First-principles data

| Formula | Symmetry | Case | Method | Remark | Result |
|---|---|---|---|---|---|
| non-crystalline Ga2O3 | - | O atom (neighbours Ga at 1.82 Å (which has 4 O), Ga at 1.91 Å (4 O), Ga at 2.00 Å (5 O)), sample 5, generated by quenching, no defect introduced, smeared by 1 eV, energy axis anchored to the peak position measured for ZnO | r2SCAN with half a core hole | such values missed their lab check; a learned potential made the glass | photon energy at which the O K-edge absorption cross section first reaches 0.25 Mb 532.52 eV; normalized first moment of the O K-edge XAS spectrum over 528–548 eV 539.36 eV; location of the 1st of 3 maxima in the O K-edge absorption cross-section 534.3 eV; energy of the 2nd of 3 maxima in the oxygen K-edge X-ray absorption spectrum 537.9 eV; O K-edge photoabsorption peak location (no. 3 of 3) 542.2 eV |
| titanium monosilicide | Pnma, orthorhombic | interstitial vanadium diffusion, axes b < c < a | r2SCAN meta-GGA | - | Q_Bader(V), lowest-energy state 0.14 e; V magnetic moment in the lowest-energy configuration 0 μB; relaxation volume in the lowest-energy state 18.8 Å^3; minimum V-Ti distance in the ground state 1.87 angstrom; minimum V-Si distance in the ground state 2.21 angstrom |
| amorphous In-Ga-Zn oxide (In:Ga:Zn = 2:1:3) | - | O atom (neighbours Zn at 1.94 Å (which has 4 O), Zn at 2.00 Å (4 O), In at 2.14 Å (5 O), Zn at 2.18 Å (4 O); 2.32 Å from the defect) at an O vacancy holding two H (charge 0; as two H on metals; the missing O was bonded to 3 In and 1 Zn; nearest metals In at 2.0 Å, Zn at 2.3 Å, In at 2.5 Å, In at 2.5 Å and Zn at 2.6 Å) | LAK on r2SCAN geometries | such values missed their lab check; a learned potential made the glass | C_Q (e²qQ/h) of ¹⁷O 1.97 MHz; EFG tensor asymmetry 0.55 |
| interstitial H near the interface of SiO2 on relaxed Si0.75Ge0.25(001) | - | 8.6 Å into the Si0.75Ge0.25 from interface 1, bonded to 2 Si at charge +1, bonded to 1 Si at charge -1 | HSE06 hybrid DFT | one site in one model; shallow levels aren't counted; its depth differs with its charge | thermodynamically stable charge state for EF at the Si0.75Ge0.25 valence band maximum 1 e; stable defect charge state at EF = EC of Si0.75Ge0.25 -1 e |
| wurtzite AlN | P63mc | Zr on Al's site next to Zr on Al's site, in its lowest form at each charge | r2SCAN meta-GGA | not checked against measurements | relaxation volume in charge state -1 with the Fermi level at the valence band maximum 19.3 Å^3; relaxation volume in charge state -1 with the Fermi level at the conduction band minimum 12.5 Å^3; change in formation energy per unit tensile biaxial strain in the (001) plane for charge state -1 with the Fermi level at the valence band maximum -687 meV/%; strain derivative of the defect formation energy for uniaxial stress along [100] (tensile strain positive), charge state -1, EF at the VBM, minimum over defect orientations -276 meV/%; maximum strain derivative of the defect formation energy over orientations, uniaxial tension along [100], charge state -1, Fermi level at the VBM -229 meV/% |
| hydrogen-passivated Si(100)-2×1 surface with one H bonded to each dimer Si atom | - | reaction Si-H* + AlMe3 → Si-Me* + AlHMe2 (ligand's swap with surface hydrogen), lateral cell size 1.18 nm² | rev-vdW-DF2//r2SCAN+rVV10 | not checked against measurements | intrinsic activation energy (adsorbed state to transition state) 0.88 eV; TS energy relative to isolated reactants 0.38 eV; activation barrier for the reverse reaction, starting from the adsorbed products 0.89 eV; overall kinetic barrier (largest E_later − E_earlier over all pairs of states, counting desorption) 0.88 eV |
| H2O* dissociation to OH* + H* on Cl/Mo(110) with 8.9 Cl atoms/nm² | - | lateral cell area: 1.12 nm² | harmonic transition-state theory on rev-vdW-DF2 | this method missed its lab check on clean surfaces' barriers; the barrier may be too high, as the path starts above the reactants' lowest state; the layer rearranges into a higher form than its reference, and a lower one may exist | log10 kf(200 °C) in s⁻¹ 0.7; log10 kf(300 °C) in s⁻¹ 2.3; log10 kf(400 °C) in s⁻¹ 3.4; log10 of the reactive uptake coefficient at 300 °C, excluding site blocking by the layer -9.8 |
| hydroxylated monoclinic HfO2(-111) slab carrying 2.3 bridging and 2.3 terminal OH groups per square nanometer | - | band of the torsion of OH bonded to Hf (one mode per cell) at the reacting site before the step O-H* + Ru(EtCp)(dmpd) → O-Ru(EtCp)* + Hdmpd (dmpd = 2,4-dimethylpentadienyl), A_cell = 1.3 nm² | r2SCAN+rVV10 | - | fraction of the band's vibrational character from the assigned motion 70 % |
| scission of surface-bound CCHCHCHCO into surface-bound CHCHCHC and CO on Pt(111) | - | - | harmonic transition-state theory on r2SCAN+rVV10//rev-vdW-DF2 | the same calculation in rev-vdW-DF2 missed its lab check on barriers | log10 kf(200 °C) in s⁻¹ 7.1; log10 kf(300 °C) in s⁻¹ 8.3; log10 kf(400 °C) in s⁻¹ 9.2; 300 °C reverse rate constant per site at unit coverages, log10(k/s⁻¹) 2.5 |
| bare Al(111) | - | ordered monolayer of the amine C8H19N (R-NH2 → RNH2*, R = octyl), 4.15 molecules per nm², 2 per cell | r2SCAN+rVV10 on rev-vdW-DF2 geometries | not checked against measurements; a thicker slab binds a little more weakly | reaction energy per molecule relative to the uncoated surface and gas-phase molecules (negative = favorable) -1.26 eV |
| α-bismuth telluride | - | Sn-for-Te substitution, site 6c, coordination 3 Bi + 2 Te, d_mean = 3.36 Å | r2SCAN+rVV10 | a lower state may be missing | unpaired electron number in the q = -2 state 0.0 |
| the reaction MoCl5(g) + 9 SiH2I2(g) → MoSi2(s) + 9/2 SiI4(g) + 5/2 SiCl2(g) + 9 H2(g) | - | - | ωB97M-V with measured sublimation enthalpies and rev-vdW-DF2's formation energy of the solid | this method missed its lab check | ΔH(298 K) of reaction -2.93 eV |
| non-crystalline In–Ga–Zn oxide with [In]:[Ga]:[Zn] = 2:3:1 | - | O atom (bonded to 1 In, 1 Ga and 1 Zn; 3.98 Å from the defect) at an O vacancy (charge +2; the missing O was bonded to 1 In and 2 Ga; nearest metals Ga at 2.4 Å, In at 2.5 Å, Ga at 3.4 Å, In at 3.4 Å and Ga at 3.4 Å) | LAK on r2SCAN geometries | such values missed their lab check; a learned potential made the glass; includes a lasting rearrangement of the glass | C_Q (e²qQ/h) of ¹⁷O 5.09 MHz |
| the reaction CCHCHCHCO* → CHCHCHC* + CO* on Ir(100) | - | - | r2SCAN+rVV10//rev-vdW-DF2 | not checked against measurements | energy change of the surface reaction, each species adsorbed on its own -1.19 eV |
| rhodium silicide | Pnma, orthorhombic | Co in solid solution, chemical-potential range limited by precipitation of the pure elements or by vacancies forming spontaneously, without other compounds as competing phases | r2SCAN meta-GGA | this method missed its lab check | equilibrium activation energy for diffusion by the Si vacancy mechanism, relative to its most stable site (Rh-rich limit) 1.87 eV; equilibrium activation energy Q for diffusion via Si vacancies in the Si-rich limit, measured from its lowest-energy site 6.94 eV |
| interstitial Li near the a-SiO2/a-InGaZnO4 interface | - | 0.7 Å into the amorphous SiO2 from interface 2, bonded to 3 O at charge +1 | HISS | one site in one model; shallow levels aren't counted | charge state stable throughout the band gap of amorphous InGaZnO4 1 e |
| HZO | Pc, monoclinic | La-for-Zr substitution next to a Si-for-Hf substitution, ordered alloy, lowest-energy configuration for each charge state | HSE06 hybrid DFT | not checked against measurements | lowest of the three principal elastic dipole components, charge -1, Fermi level pinned to the VBM (positive = lattice dilation) 16.0 eV; intermediate principal component of the defect elastic dipole in charge state -1, Fermi energy at the valence-band maximum, positive for a defect that expands the host 20.8 eV; largest elastic dipole eigenvalue at charge -1, Fermi energy at the valence-band maximum (positive if the lattice expands) 25.6 eV |
| monoclinic ZrO2 | P21/c | Al on Zr's site next to N on O's site, charge +1, spin 1/2, on the O site with 3 Zr at a mean 2.09 Å, about C1 symmetry, nucleus: O with 1 N at 1.39 Å and 3 Zr at 2.16 to 2.37 Å, 1.39 Å from the atom with the most spin | PBEsol on HSE06 geometries | this charge is never the stable one | isotropic ¹⁷O hyperfine constant A_iso -5.07 MHz; A_dip(¹⁷O) (A∥ = A_iso + 2A_dip) -25.6 MHz; ¹⁷O NQCC -9.90 MHz; site spin magnetisation (Voronoi-cell integration) 0.147 electrons |
| hydrogenated amorphous silicon carbonitride (SiCN:H) with 21% H (modelled as Si46N32C26H28) | - | reaction Si-N + H2 → Si-H + H-N of one molecule with one Si-N bond, at one 1.74 Å bond picked as typical, with the attacked Si bonded to 2 N and 2 C, and the leaving N to 3 Si at angles of 90° and 129° to the bond | r2SCAN+rVV10 | the glass is a bond-switching model; this glass's gap and easiest reactions may be those of defects | zero-point energy correction to the pre-reaction complex energy (relative to the free gas and the empty glass) 0.20 eV |
| OOH adsorbed on Ru(0001) precovered with 2.9 PF3 per nm² | - | 1.02 nm² cell | r2SCAN+rVV10//rev-vdW-DF2 | the same calculation in rev-vdW-DF2 missed its lab check on clean surfaces; an adsorbed state may be short-lived; a bond is so stretched that an adsorbate may be little more than its pieces; includes a transfer of charge that depends on the cell, and is probably overstated | ΔΔE_ads vs. clean surface (positive = weaker binding) -0.10 eV |
| glassy CaMgSi2O6 | - | reaction Ca-O + H2 → Ca-H + H-O of one molecule with one Ca-O bond, at one 2.31 Å bond picked for a low transition state, with the attacked Ca bonded to 6 O, and the leaving O to 1 Si and 2 Ca at angles of 108° and 132° to the bond, before the molecule comes | r2SCAN+rVV10 | a learned potential made the glass | net Bader charge of the calcium atom under attack 1.66 e; net Bader charge on the departing O -1.56 e |
| Ge–O bond cleavage in Ge(OH)3-OSiH3 (a cluster model of SiGe oxide) by aqueous OH⁻ | - | microsolvated by 6 extra waters, 1 mol/L etchant, associative route | ωB97M-V/SMD//B3LYP-D4 | this method missed its lab check; in ωB97M-V/SMD it lies below a neighboring minimum, so is no barrier from that side | Gibbs free energy change from the isolated reactants to the second transition state (hydrogen transfer) at 25 °C 4.4 kJ mol⁻¹ |
| β-Si3N4(0001) functionalized with NH2 at 6.0/nm² and NH at 6.0/nm² | - | band of the antisymmetric N-H stretch of hydrogen-bonded NH2 bonded to Si (one mode per cell) at the reacting site after the step N-H* + Si(nPr)(OMe)3 → N-Si(nPr)(OMe)2* + MeOH, A_cell = 1.5 nm² | r2SCAN+rVV10 | the product may have lower forms | avg. bond length (stretching bonds) 1.012 angstrom; bond-parallel Cartesian force constant k∥ between the two bonded atoms 41.6 eV/Å²; hydrogen bond length H···N or H···O 2.25 angstrom |
| the sixth transition state in the aqueous cleavage of the Si-N bond of Si(NH2)2(OH)-NHSiH3 (a cluster model of silicon nitride) by H3PO4 | - | 4 further explicit waters, etchant at 1 mol/L, associative path; at this point: Si-N breaks | B3LYP-D4/C-PCM | - | internuclear distance of the scissile Si–N bond to the leaving group 2.823 angstrom; imaginary frequency (absolute value) 65 cm^-1 |
| TaB2 | P6/mmm | Pd migration by the vacancy mechanism, on Ta's site, paired with a vacancy of Ta | r2SCAN meta-GGA | not checked against measurements; the ideal crystal is unstable in this method | Eb(solute–vacancy), with Eb > 0 for attraction 0.12 eV |
| pristine W(110) | - | O atom (in C8H10O2Ru; bonded to C, and to W of the surface) of the adsorbed product of the step Ru(dmbd)(CO)3 → Ru(dmbd)(CO)2* + CO* (dmbd = 2,3-dimethylbutadiene), 0.88 nm⁻² coverage | r2SCAN+rVV10 | the product may have lower forms | O–C bond length 1.33 angstrom; r(O_ads–W_surf) 2.05 angstrom; height above the topmost non-hydrogen atom of the adsorbate-free surface 2.1 angstrom |
| NbCl5 adsorbate on Si-terminated NbSi2(10-12) bearing 7.8 Cl atoms nm⁻² | - | lateral cell area: 1.53 nm² | rev-vdW-DF2 | this method missed its lab check on clean surfaces; the surface itself rearranges; it may split as it lands; the layer has a lower arrangement that the search missed; the clean surface was searched harder than the layer; it binds differently on the clean surface | ΔΔE_ads vs. clean surface (positive = weaker binding) 2.14 eV |
| one sulfur atom introduced into the amorphous WN structure | - | avg. over cells, w/o tunneling | RPBE + harmonic transition-state theory on rescaled r2SCAN geometries and vibrations | not checked against measurements; an unconverged hop may be higher; the glass itself settled at a site, which makes this unsure; a most stable site has a host atom moved to another place, and a lower one may have been missed; for H in metallic glasses such barriers are mostly above the measured ones; a learned potential made the glass; may be off by several orders of magnitude | log₁₀ D (D in m²/s) at 25 °C -83.2; log₁₀ D (D in m²/s) at 100 °C -67.9; log₁₀ D (D in m²/s) at 400 °C -40.7 |
| Os2Al3 | I4/mmm | free-standing 0.71 nm thick (001) film, 5 atomic layers, both faces Al-terminated and cut 1.26 Å above the next Os layer, 300 K, current along [010], by projection on atomic spheres | r2SCAN meta-GGA | - | fraction of the ballistic conductance carried by layer 1 from the top (Al) 3.4 %; fraction of the ballistic conductance carried by layer 2 from the top (Os) 45.9 %; fraction of the ballistic conductance carried by layer 3 from the top (Al) 1.4 % |
| amorphous In-Ga-O with In:Ga = 1:2 | - | Ga atom (bonded to 5 O; to 4 O without the defect; 2.71 Å from the defect) at an O vacancy holding two H (charge +2; as one H on metal and a hydroxyl; the missing O was bonded to 3 Ga; nearest metals Ga at 1.8 Å, Ga at 2.3 Å, Ga at 2.7 Å, Ga at 3.0 Å and Ga at 3.0 Å) | r2SCAN meta-GGA | such values missed their lab check; a learned potential made the glass | nuclear quadrupole coupling constant C_Q of ⁷¹Ga 19.5 MHz; EFG tensor asymmetry 0.63 |
| aqueous wet-etch step in which two HF together break the Si-N bond of the SiCN model Si(CH3)2(NH2)-NHSiH3 | - | 3 additional explicit water molecules, 1 M preassociated etchant, associative pathway | LC-ωPBE-D3(BJ)/SMD//B3LYP-D4 | this method missed its lab check; the change with temperature is unreliable; ωB97M-V's Si-N barriers are far below those from measured etch rates | log10(k_Eyring/s⁻¹) per bond at 80 °C with 1 mol/L pre-associated etchant 7.5 |
| non-crystalline In–Ga–Zn oxide with [In]:[Ga]:[Zn] = 1:4:1 | - | O atom (of a hydroxyl; neighbours Ga at 1.87 Å (which has 4 O), In at 2.25 Å (6 O); H at 0.971 Å; 0.97 Å from the defect) at interstitial H (charge +1; as a hydroxyl; nearest metals Ga at 2.3 Å, In at 2.8 Å, Ga at 3.0 Å, Zn at 3.1 Å and Ga at 3.2 Å) | r2SCAN with half a core hole | such values missed their lab check; a learned potential made the glass; includes a lasting rearrangement of the glass | O K-edge onset energy relative to that of the same atom in the defect-free cell 2.40 eV; O K-edge XAS centroid shift vs. the same atom in the defect-free structure 0.83 eV |